Calculated properties

We ran r2SCAN+rVV10 on an I atom (bonded to Si, and to In of the surface) of intact adsorbed SiH2I2 on bare non-crystalline InGaZnO₄ (surface coverage 0.86 nm⁻²) (remark: one small patch, and a learned potential made the glass; at best metastable, as a reacted form is lower) and found that its bonded I–Si distance is 2.55 Å, its adsorbate–surface I–In bond length is 3.16 Å and its height h above the top non-H atom of the adsorbate-free slab is 0.9 Å.
When an I atom (in I3Si; bonded to Si, and to Al of the surface; one of 2 alike) of reacted SiI4 (split into I3Si (on Al and O) and I (on Al)) on pristine α-Al₂O₃(0001) (surface coverage 0.73 nm⁻²) is calculated with r2SCAN+rVV10 (remark: other products may be lower), the bonded I–Si distance is 2.55 Å, the adsorbate–surface I–Al bond length is 2.82 Å and the height h above the top non-H atom of the adsorbate-free slab is 3.0 Å.
We ran r2SCAN+rVV10 on an I atom (bonded to Si; one of 3 alike) of intact adsorbed SiI4 on clean Si(100)-p(2×2) surface with asymmetric dimers (surface coverage 0.85 nm⁻²) (remark: at best metastable, as a reacted form is lower) and found that its bonded I–Si distance is 2.44 Å and its height h above the top non-H atom of the adsorbate-free slab is 2.4 Å.
When an I atom (bonded to Si, and to Ti of the surface; one of 2 alike) of intact adsorbed SiH2I2 on bare C54-TiSi2(001) (coverage 0.64 per nm²) is calculated with r2SCAN+rVV10 (remark: the thin slab distorts; the surface is metastable, as it has a lower form; at best metastable, as a reacted form is lower), the bonded I–Si distance is 2.50 Å, the adsorbate–surface I–Ti bond length is 2.91 Å and the height h above the top non-H atom of the adsorbate-free slab is 2.9 Å.
We ran r2SCAN+rVV10 on an I atom (bonded to Si, and to Ru of the surface) of intact adsorbed SiH2I2 on O(2×2)/Ru(0001) surface with hcp-site O at 1/4 ML coverage (surface coverage 0.99 nm⁻²) (remark: at best metastable, as a reacted form is lower) and found that its bonded I–Si distance is 2.75 Å, its adsorbate–surface I–Ru bond length is 2.68 Å and its height h above the top non-H atom of the adsorbate-free slab is 1.5 Å.
We ran r2SCAN+rVV10 on an I atom (bonded to Si of the surface) of intact adsorbed SiH2I2 on clean NiSi(010) surface (indexed in Pnma with b as the shortest axis) (surface coverage 0.89 nm⁻²) (remark: the thin slab distorts; the surface is metastable, as it has a lower form; partly dissociated, with a bond stretched by over 18%; at best metastable, as a reacted form is lower) and found that its adsorbate–surface I–Si bond length is 2.62 Å and its height h above the top non-H atom of the adsorbate-free slab is 2.4 Å.
We ran r2SCAN+rVV10 on an I atom (in ISi; bonded to Si) of reacted SiI4 (split into ISi (on Rh) and 3 × I (on Rh)) on clean (111) surface of rhodium (surface coverage 1.01 nm⁻²) (remark: other products may be lower) and found that its bonded I–Si distance is 2.45 Å and its height h above the top non-H atom of the adsorbate-free slab is 4.1 Å.